formula; symmetry; functional; result
Ta3Nb2Au2; No. 2; DFT-r2SCAN; "mean Bader charge on tantalum atoms 0.37 e; mean Bader charge on niobium atoms 0.49 e; mean Bader charge on gold atoms -1.04 e"
Sr2ZnGe2; No. 12; DFT-r2SCAN; "mean Bader charge on strontium atoms 1.32 e; mean Bader charge on zinc atoms -0.14 e; mean Bader charge on germanium atoms -1.25 e"
VWCr14; No. 65; DFT-r2SCAN; "mean Bader charge on vanadium atoms 0.59 e; mean Bader charge on tungsten atoms -0.83 e; mean Bader charge on chromium atoms 0.02 e"
CaRu4P12; No. 204; DFT-r2SCAN; "mean Bader charge on calcium atoms 1.47 e; mean Bader charge on ruthenium atoms 0.05 e; mean Bader charge on phosphorus atoms -0.14 e"
Sr3Cu2Ge4; No. 12; DFT-r2SCAN; "mean Bader charge on strontium atoms 1.39 e; mean Bader charge on copper atoms -0.43 e; mean Bader charge on germanium atoms -0.83 e"
BaSbF5; No. 57; DFT-r2SCAN; "mean Bader charge on barium atoms 1.76 e; mean Bader charge on antimony atoms 2.21 e; mean Bader charge on fluorine atoms -0.80 e"
FrLiI2; P4/nmm; r2SCAN+rVV10; "mean Bader charge on francium atoms 0.83 e; mean Bader charge on lithium atoms 0.90 e; mean Bader charge on iodine atoms -0.86 e"
V5Mn; No. 65; DFT-r2SCAN; "mean Bader charge on vanadium atoms 0.17 e; mean Bader charge on manganese atoms -0.85 e"
HfZrTiNi3PdAs4; No. 6; DFT-r2SCAN; "mean Bader charge on hafnium atoms 1.66 e; mean Bader charge on zirconium atoms 1.66 e; mean Bader charge on titanium atoms 1.44 e; mean Bader charge on nickel atoms -0.19 e; mean Bader charge on palladium atoms -0.62 e; mean Bader charge on arsenic atoms -0.89 e"
LiIn2S3I; No. 8; r2SCAN+rVV10; "mean Bader charge on lithium atoms 0.89 e; mean Bader charge on indium atoms 1.31 e; mean Bader charge on sulfur atoms -1.01 e; mean Bader charge on iodine atoms -0.49 e"
LaAgZn2; No. 63; DFT-r2SCAN; "mean Bader charge on lanthanum atoms 1.40 e; mean Bader charge on silver atoms -0.78 e; mean Bader charge on zinc atoms -0.31 e"
C11H11IN4O; No. 2; r2SCAN+rVV10; "mean Bader charge on carbon atoms 0.40 e; mean Bader charge on hydrogen atoms 0.17 e; mean Bader charge on oxygen atoms -1.22 e; mean Bader charge on nitrogen atoms -1.06 e; mean Bader charge on iodine atoms -0.73 e"
BaSn2Bi3; No. 59; r2SCAN+rVV10; "mean Bader charge on barium atoms 1.18 e; mean Bader charge on tin atoms -0.06 e; mean Bader charge on bismuth atoms -0.35 e"
Y2PSe; No. 59; DFT-r2SCAN; "mean Bader charge on yttrium atoms 1.78 e; mean Bader charge on phosphorus atoms -2.05 e; mean Bader charge on selenium atoms -1.52 e"
WMo2Cr; No. 99; DFT-r2SCAN; "mean Bader charge on tungsten atoms -0.19 e; mean Bader charge on molybdenum atoms -0.02 e; mean Bader charge on chromium atoms 0.24 e"
MgInGe; No. 189; DFT-r2SCAN; "mean Bader charge on magnesium atoms 1.54 e; mean Bader charge on indium atoms 0.11 e; mean Bader charge on germanium atoms -1.65 e"
C4H8Cl4NOP; No. 14; r2SCAN+rVV10; "mean Bader charge on carbon atoms 0.23 e; mean Bader charge on hydrogen atoms 0.08 e; mean Bader charge on phosphorus atoms 3.35 e; mean Bader charge on oxygen atoms -1.48 e; mean Bader charge on nitrogen atoms -1.59 e; mean Bader charge on chlorine atoms -0.46 e"
AgSn2Bi; No. 166; r2SCAN+rVV10; "mean Bader charge on silver atoms -0.15 e; mean Bader charge on tin atoms 0.07 e; mean Bader charge on bismuth atoms 0.01 e"
cobalt(IV) oxide; No. 62; r2SCAN+U; "mean Bader charge on cobalt atoms 1.68 e; mean Bader charge on oxygen atoms -0.84 e"
Ti4Ru3Cu; No. 47; DFT-r2SCAN; "mean Bader charge on titanium atoms 1.40 e; mean Bader charge on ruthenium atoms -1.54 e; mean Bader charge on copper atoms -0.97 e"
Ba7Ta3O15; No. 1; DFT-r2SCAN; "mean Bader charge on barium atoms 1.58 e; mean Bader charge on tantalum atoms 2.91 e; mean Bader charge on oxygen atoms -1.32 e"
HfZr2NiPd3As4; No. 6; DFT-r2SCAN; "mean Bader charge on hafnium atoms 1.79 e; mean Bader charge on zirconium atoms 1.64 e; mean Bader charge on nickel atoms -0.17 e; mean Bader charge on palladium atoms -0.47 e; mean Bader charge on arsenic atoms -0.87 e"
Zr4AgN2; No. 63; DFT-r2SCAN; "mean Bader charge on zirconium atoms 1.45 e; mean Bader charge on silver atoms -1.82 e; mean Bader charge on nitrogen atoms -1.98 e"
ScFe4Ga8; No. 139; DFT-r2SCAN; "mean Bader charge on scandium atoms 1.52 e; mean Bader charge on iron atoms -0.13 e; mean Bader charge on gallium atoms -0.13 e"
La6Co2In; No. 12; DFT-r2SCAN; "mean Bader charge on lanthanum atoms 0.74 e; mean Bader charge on cobalt atoms -1.40 e; mean Bader charge on indium atoms -1.66 e"
Zn2AlAsO6; No. 15; DFT-r2SCAN; "mean Bader charge on zinc atoms 1.36 e; mean Bader charge on aluminum atoms 2.59 e; mean Bader charge on arsenic atoms 2.87 e; mean Bader charge on oxygen atoms -1.36 e"
Ti3NiIr2Zn2Al; Amm2; DFT-r2SCAN; "mean Bader charge on titanium atoms 1.46 e; mean Bader charge on nickel atoms -1.54 e; mean Bader charge on iridium atoms -2.15 e; mean Bader charge on zinc atoms -0.09 e; mean Bader charge on aluminum atoms 1.64 e"
LaNb7O12; No. 14; DFT-r2SCAN; "mean Bader charge on lanthanum atoms 2.23 e; mean Bader charge on niobium atoms 1.88 e; mean Bader charge on oxygen atoms -1.28 e"
Y2AgZn4Ga3; P-4m2; DFT-r2SCAN; "mean Bader charge on yttrium atoms 1.69 e; mean Bader charge on silver atoms -0.61 e; mean Bader charge on zinc atoms -0.29 e; mean Bader charge on gallium atoms -0.54 e"
Ca8Cu2Al; C2/m; DFT-r2SCAN; "mean Bader charge on calcium atoms 1.12 e; mean Bader charge on copper atoms -2.97 e; mean Bader charge on aluminum atoms -3.01 e"
Ag6ZnAl2; No. 15; DFT-r2SCAN; "mean Bader charge on silver atoms -0.44 e; mean Bader charge on zinc atoms 0.33 e; mean Bader charge on aluminum atoms 1.17 e"
Ca8Ir2Ag; No. 8; DFT-r2SCAN; "mean Bader charge on calcium atoms 1.14 e; mean Bader charge on iridium atoms -3.47 e; mean Bader charge on silver atoms -2.21 e"